According to r²SCAN, InAg₃Sc₄ (#166) has an interband contribution to ε2 at 3 eV of 7.4 and an interband contribution to ε2 at 5 eV of 7.4. At the r2SCAN+U level, MnK₂Si₄O₁₀ (#2) shows an E_hull of 0.0 meV/atom and a volumetric mass density of 2.72 g/cc.